First-principles data

| Crystal | Space group | Theory | Lowest optical phonon frequency at Γ (imaginary shown as negative) [1/cm] |
|---|---|---|---|
| orthorhombic Ru4WTi3 | #47 | PET-MAD-S 1.6 (machine-learned potential) | 84.52 |